DFT results

An O atom (bonded to 2 In and 1 Ga at 1.81 to 2.14 Å) in amorphous In-Ga-Zn-O (In:Ga:Zn = 3:1:1) (defect-free, melt-quenched sample 3) was studied in LAK on r2SCAN geometries (remark: such values missed their lab check; a learned potential made the glass), where its ¹⁷O NMR quadrupolar coupling parameter C_Q equals 4.71 MHz.
Within LDA, rutile TiO2 with 1 Lu for Ti and 1 interstitial H in 8 formula units (lowest arrangement found, stress-free, space group P1, the ideal rutile cell's axes a ≤ b, single domain at 0 K and fixed strain) (remark: the same calculation in r2SCAN+rVV10 missed its lab check; undoped rutile TiO2 comes out much too soft) is found to have a ΔD/(ε<sub>0</sub> ΔE) along c between E = ±1 MV/cm of 81.1, an induced polarization P<sub>ind</sub> at E = 1 MV/cm (along c, stiffer polarity) of 7.02 μC/cm², a volumetric energy density stored at a c-axis bias of 1 MV/cm of the stiffer polarity of 3.48 J/cm³, a field-induced polarization at 1 MV/cm along c (softer field polarity) of 7.16 μC/cm² and a U<sub>stored</sub> (E = 1 MV/cm, E ∥ c, softer polarity) of 3.58 J/cm³.
Within r2SCAN-D4//ωB97X-D3(BJ), the gas-phase dissociative ionization e⁻ + iPrOH → iPr + OH⁺ + 2 e⁻ (parent molecule: isopropanol) is found to have a thermodynamic threshold energy at 0 K of 16.70 eV.
the second transition state in the aqueous cleavage of the Ti-N bond of TiF3-NH2 (a cluster model of the oxidised surface of a nitride of Ti) by F⁻ (3 further explicit waters, etchant at 1 mol/L, a path on which the metal first binds the new group; at this point: Ti-N breaks) was studied in ωB97M-V/SMD//B3LYP-D4, where its net atomic charge of the titanium centre from intrinsic atomic orbitals equals 1.62 e and its intrinsic atomic orbital (IAO) charge of the departing nitrogen equals -0.91 e.
a slab model of the tetragonal HfO<sub>2</sub> (101) surface (P42/nmc, free-standing, 5 cation layers) (reference cell for hkl: 3.6 × 3.6 × 5.2 Å, O → NH substitutions per face: 2 per 45 Å²) was studied in LDA on r2SCAN+rVV10 geometries (remark: not checked against measurements), where its parent bulk phase energy with the monoclinic (P21/c) bulk set to zero equals 114.6 meV per cation.
interstitially incorporated La in amorphous Ta<sub>2</sub>O<sub>5</sub> (defect charge +3, energetically preferred site of each cell, arithmetic mean over cells) was studied in r²SCAN (remark: this method missed its lab check; a learned potential made the glass), where its shortest interatomic distance from La equals 2.32 Å.
Within r2SCAN on HSE06 geometries, a vacancy–vacancy defect pair (VO–VO) in sinoite (Si<sub>2</sub>N<sub>2</sub>O) (charge -1, spin 1/2, about Cs symmetry, nucleus: Si with 1 O at 1.64 Å and 3 N at 1.72 to 1.73 Å, 3.07 Å from the atom with the most spin, mean of 2 alike) is found to have a site spin magnetisation (Voronoi-cell integration) of 0.013 electrons.
A substitutional vanadium impurity at the Ga site in GaAs (N↑ − N↓ equivalent to 2 μB at q = 0 and 3 μB at q = -1) was studied in DD-r2SCAN (remark: from an extrapolated curve; such barriers missed their lab check, and real ones can be far lower), where its hole capture barrier E<sub>b</sub> (classical, CCD, initial charge state q = -1) equals 1.74 eV.
Within RPBE, S migration by the vacancy mechanism in rock-salt ZrN (Fm-3m) (path: the lowest for long-range travel, on N's site, paired with a vacancy of N) (remark: not checked against measurements) is found to have a migration barrier E<sub>m</sub> of 3.70 eV.
Within HSE06, a substitutional Tc impurity at the Si site (TcSi) in beta-Si<sub>3</sub>N<sub>4</sub> (minimum-energy configuration at every charge state) (remark: not checked against measurements) is found to have an Ω<sub>rel</sub> at q = 0 of 7.5 Å³.
Within HSE06-D3(BJ)//r2SCAN+rVV10 with a ωB97M-V cluster correction, the etch step (*Si)3Si• + CHF3(g) → (*Si)3SiF + CHF2(g) (the dangling bond taking F from CHF3) on (111)-oriented silicon in which every top surface atom carries one H atom (1.15 nm² slab model) (remark: not checked against measurements) is found to have a ΔE<sub>ads</sub> prior to reaction (< 0 when bound) of -0.13 eV, a relative energy of the separated products (separated reactants = 0) of -0.31 eV, an energy change on forming the adsorbed products from the separated reactants of -0.44 eV and an energy required to desorb the volatile reaction product of 0.13 eV.
Within rev-vdW-DF2//r2SCAN+rVV10, the reaction La(C2H5)3* → La vacancy + La(C2H5)3(g) at a top La atom (originally bonded to 9 F) on LaF<sub>3</sub> surface with (0001) orientation (A = 1.33 nm² per surface cell) (remark: not checked against measurements) is found to have a desorption energy of the etching product of 3.34 eV.
Within PBE0-D3(BJ)//ωB97X-D3(BJ), gaseous BaI (name: barium monoiodide) (remark: not checked against measurements; the neutral has a lower form; probably a little low, as the bonds to iodine come out too short) is found to have a vertical EA of 0.93 eV.
Within HSE06-D3(BJ)//r2SCAN+rVV10, the etch step (*Ge)2(*GeH)GeF + HF(g) + NH3(g) → (*Ge)2GeF2 + *GeH2 + NH3(g) (HF breaking the Ge-Ge dimer bond, with NH3 as the proton's relay) on hydrogen-passivated Ge(100)-2×1 surface with one hydrogen atom on each dimer atom (1.28 nm² slab model) (remark: its k-points omit Γ, so the gap may be too wide) is found to have a computed pre-reaction bandgap of the thin slab with surface states of 1.75 eV, a pre-reaction highest occupied energy level of the slab with respect to vacuum of -5.41 eV, a lowest unoccupied orbital energy of the initial slab on the absolute vacuum scale of -3.66 eV, a computed E<sub>g</sub> (thin slab with surface states, after the step, any gaseous product desorbed) of 1.83 eV, a highest occupied orbital energy ε<sub>HOMO</sub> of the slab relative to E<sub>vac</sub> (post-step, any volatile product removed) of -5.45 eV and an E<sub>LUMO</sub> − E<sub>vac</sub> of the slab (after the step, any gaseous product desorbed) of -3.62 eV.
Within transition-state theory on r2SCAN+rVV10, the reaction Si-O + H2O → Si-OH + H-O of one molecule with one Si-O bond in amorphous organosilicate dielectric (SiCOH) averaging 0.67 methyl groups per silicon atom (simulated as Si<sub>27</sub>C<sub>18</sub>O<sub>45</sub>H<sub>54</sub>) (cleavage of one 1.64 Å bond chosen for a low-lying product, between an attacked Si bonded to 3 O and 1 C and a leaving O bridging 2 Si at an angle of 140°) (remark: not checked against measurements; the glass is a bond-switching model; no tunnelling or back reaction) is found to have a log₁₀(k<sub>0</sub>/s⁻¹) at 25 °C, with the zero-point term absorbed into the prefactor k<sub>0</sub> of 13.0, a log10(k/s⁻¹) at 400 °C, with the molecule already next to the bond of -0.6, a log₁₀ k<sub>eff</sub> (effective rate per bond in s⁻¹, equilibrium with 1 bar gas, 400 °C) of -4.4, a log₁₀(k<sub>0</sub>/s⁻¹) at 400 °C, with the zero-point term absorbed into the prefactor k<sub>0</sub> of 12.0, a log10(k/s⁻¹) at 900 °C, with the molecule already next to the bond of 4.5 and a log₁₀ k<sub>eff</sub> (effective rate per bond in s⁻¹, equilibrium with 1 bar gas, 900 °C) of -0.2.
A C atom (bonded to 3 H and C; one of 2 alike) of intact adsorbed AlMe2(OiPr) on Ir(111), with a quarter layer of O in fcc hollows (2×2) (coverage 0.98 per nm²) was studied in RPBE ΔSCF on r2SCAN+rVV10 geometries (remark: not checked against measurements; at best metastable, as a reacted form is lower), where its core-level C 1s binding-energy shift (relative to C bonded to 3 H and C in gaseous AlMe2(OiPr), after adding the adsorbate-free surface's work function) equals -0.86 eV.
Within ωB97M-V//ωB97X-D3(BJ), the product complex of the gas-phase ligand exchange Sn(N(CH3)2)4 + AlH3 → SnH(N(CH3)2)3 + AlH2(N(CH3)2) (spin-zero state) (remark: not checked against measurements) is found to have an enthalpy change from the free reactants at 298 K of -241.8 kJ mol⁻¹.
a free-standing Hf<sub>0.5</sub>Zr<sub>0.5</sub>O<sub>2</sub> slab (parent phase: polar orthorhombic Pca21, orientation: (011), cation layers: 8) (polar axis c, Hf and Zr in alternate planes, at -3% biaxial strain, with 1 × (OH⁻ added on the positive face and H⁺ added on the negative face) per 35 Å² cell) was studied in r2SCAN+rVV10 (remark: not checked against measurements; sensitive to the arrangement of H; the k-mesh can miss a band edge), where its ionisation energy of the positively polarised face equals 6.71 eV, its VBM depth below the vacuum level of the negative polar face equals 5.81 eV, its electron affinity of the positive polar surface equals 2.80 eV, its EA of the negatively polarized surface equals 1.89 eV and its computed band-gap energy (counting any surface states) equals 3.92 eV.
Within r²SCAN, an O atom (bonded to 1 In and 3 Zn; 3.96 Å from the defect) at interstitial H (charge -1; as a hydroxyl; nearest metals Ga at 2.5 Å, Zn at 2.5 Å, In at 2.7 Å, Zn at 3.0 Å and In at 3.1 Å) in InGaZnO<sub>4</sub> in a low-density amorphous state at 5.24 g/cm³ (remark: such values missed their lab check; a learned potential made the glass; it may ionize in a larger cell; metals trap two of the electrons, and in HSE06 such forms are almost never as stable as charge +1; includes a lasting rearrangement of the glass) is found to have a ¹⁷O NMR quadrupolar coupling parameter C_Q of 1.21 MHz and an asymmetry η<sub>Q</sub> of the quadrupole coupling tensor of 0.42.
C diffusing interstitially in MgO (path: the lowest for long-range travel, charge +4) was studied in r²SCAN (remark: not checked against measurements), where its lowest eigenvalue of the saddle-point elastic dipole tensor relative to the orientation-averaged ground state (positive for lattice expansion) equals -8.8 eV, its ΔP<sub>2</sub> (ΔP<sub>1</sub> ≤ ΔP<sub>2</sub> ≤ ΔP<sub>3</sub>), principal values of the saddle-point elastic dipole minus the orientation-averaged ground-state dipole, positive = expansive equals 5.3 eV and its ΔP<sub>max</sub>, largest principal elastic dipole of the transition state after subtracting the orientation-averaged ground-state dipole (positive for dilatation of the crystal) equals 19.1 eV.
The reaction [C5H9O2]* + Ru(tmm)(CO)3 → [C5H9O2]Ru(tmm)(CO)2* + CO (Ru(tmm)(CO)3 = tricarbonyl(trimethylenemethane)ruthenium) at a full inhibitor layer of pivalic acid (bound by tBuCOOH + OH* → C5H9O2* + H2O; 0.7 per nm²) on methylated amorphous SiO2 (a model of SiOCH), with 2.8 Si-CH3 and 1.4 OH per nm² (1.45 nm² cell) was studied in optB88-vdW//r2SCAN+rVV10 (remark: not checked against measurements; one patch of a glass that a learned potential made; the slab may have a lower form), where its ΔE<sub>r</sub> for forming the adsorbed products from the non-interacting reactants equals 1.12 eV and its overall energy change of reaction from isolated reactants to isolated products equals 1.13 eV.
Within HSE06, a Si–H defect pair (Si<sub>La</sub>–H<sub>i</sub>) in hexagonal La<sub>2</sub>O<sub>3</sub> (minimum-energy configuration at every charge state) (remark: not checked against measurements) is found to have a shift of the defect formation energy on -1.5% hydrostatic volume change, q = +2, Fermi level pinned at the valence band maximum of 25 meV, a shift of the defect formation energy on +1.5% hydrostatic volume change, q = +2, Fermi level pinned at the valence band maximum of -41 meV, a ΔE<sub>form</sub> (-2% biaxial strain, (001) plane, q = +2, E<sub>F</sub> at VBM) of -455 meV, a ΔE<sub>form</sub> (+2% biaxial strain, (001) plane, q = +2, E<sub>F</sub> at VBM) of 429 meV, a strain-induced shift in formation energy for the lowest-energy defect orientation, uniaxial stress along [100], -1% strain, q = +2, E<sub>F</sub> = E<sub>VBM</sub> of 2 meV and a strain-induced shift in formation energy for the lowest-energy defect orientation, uniaxial stress along [100], +1% strain, q = +2, E<sub>F</sub> = E<sub>VBM</sub> of 14 meV.
the elementary step CH<sub>3</sub>CH<sub>2</sub>OH* + Br* → CH<sub>3</sub>CH<sub>2</sub>O* + HBr* on Mo(110) was studied in harmonic transition-state theory on r2SCAN+rVV10//rev-vdW-DF2 (remark: the same calculation in rev-vdW-DF2 missed its lab check on barriers), where its log10(k<sub>f</sub>/s⁻¹) at 200 °C, per site at unit coverages equals -0.9, its log10(k<sub>f</sub>/s⁻¹) at 300 °C, per site at unit coverages equals 1.4, its log10(k<sub>f</sub>/s⁻¹) at 400 °C, per site at unit coverages equals 3.1 and its log₁₀(k_−1/s⁻¹), reverse step, per site with θ = 1 for each reacting adsorbate, T = 300 °C equals 9.3.
electron-impact cracking of MoI<sub>5</sub> gas to MoI<sub>4</sub>⁺ + I + 2e⁻ was studied in PBE0-D3(BJ)//ωB97X-D3(BJ) (remark: not checked against measurements), where its thermodynamic threshold energy at 0 K equals 8.66 eV.
Within RPBE//r2SCAN+rVV10, the reaction Al* + 3 F* + 3 HI(g) → Al vacancy + AlI3(g) + 3 HF(g) at a top Al atom (originally bonded to 5 F) on amorphous AlF<sub>3</sub> (A = 1.39 nm² per surface cell) (remark: r2SCAN+rVV10 missed its lab check on which materials etch; one site of one small amorphous model) is found to have an overall ΔE per removed atom of 3.25 eV.
Within transition-state theory on optB88-vdW//r2SCAN+rVV10, the reaction OctSH → C8H17S* + H* (by S-H scission; OctSH = 1-octanethiol) on bare Cu(111) surface (supercell area 1.48 nm², p<sub>gas</sub> = 10 Pa) (remark: r2SCAN+rVV10 missed its lab check on sticking probabilities) is found to have an activation energy of the reaction from the adsorbed state, from the local Arrhenius slope at 250 °C of 0.52 eV, a log10 of the rate constant from the adsorbed state in s⁻¹ at 250 °C of 8.4, a log10 of the rate constant of the reverse reaction in s⁻¹ at 250 °C of 4.4 and a log10 γ (γ = reaction probability per collision) at 250 °C of 0.0.
Within DD-r2SCAN, a Be–vacancy defect pair (BeAl–VAl) in AlN (N↑ − N↓ equivalent to 1 μB at q = -1 and 0 μB at q = -2) (remark: the spin is unsure; may be a broken-symmetry spin state; the pair isn't bound at some charges; such barriers missed their lab check, and real ones can be far lower) is found to have a ΔE<sub>b</sub> for h⁺ capture (Marcus), initial charge state -2 of 1.35 eV.
Within RPBE//rev-vdW-DF2, the reaction Si(CH3)2(N(C(CH3)(NCH3))(CH3))* → Si(CH3)(N(C(CH3)(NCH3))(CH3))* + CH3* on Ni(111) is found to have an activation energy from the adsorbed reactant of 0.92 eV.
gaseous [(InF3)2]⁺ (doublet, rearranged, cation of: indium trifluoride dimer) was studied in ωB97X-D3(BJ), where its minimum Hirshfeld atomic spin population ρ<sub>s</sub>(F) equals 0.00 and its maximum Hirshfeld N<sub>α</sub> − N<sub>β</sub> on one F atom equals 0.50.
HfCl<sub>4</sub> on a suspended single layer of WS<sub>2</sub> (molecular adsorbate, areal density 0.72 nm⁻²) was studied in r2SCAN+rVV10, where its shortest nonbonded Hf···S distance between adsorbate Hf and surface S equals 3.92 Å and its largest Hf-Cl bond length change, adsorbed minus free molecule equals 0.004 Å.
Within harmonic transition-state theory on RPBE//rev-vdW-DF2, the reaction Ta(CO)* → Ta* + CO* on Al-terminated Al<sub>3</sub>Ta(110) is found to have a log10(k<sub>f</sub>/s⁻¹) at 200 °C of -1.3, a log10(k<sub>f</sub>/s⁻¹) at 300 °C of 1.4, a log10(k<sub>f</sub>/s⁻¹) at 400 °C of 3.3 and a log₁₀(k_−1/s⁻¹), reverse step, per site with θ = 1 for each reacting adsorbate, T = 300 °C of 10.9.
Within ωB97M-V/SMD//B3LYP-D4 with 12 explicit outer waters, aqueous-phase [Sb(H<sub>2</sub>PO<sub>4</sub>)(OH)<sub>2</sub>(H<sub>2</sub>O)<sub>2</sub>] (roughly square pyramidal, singlet, ligand bound by 1 phosphoryl O, protonated at phosphoryl O ×2; ligand, in any protonation state: phosphate) is found to have a net intrinsic atomic orbital charge of the outer-sphere water molecules of 0.07 e.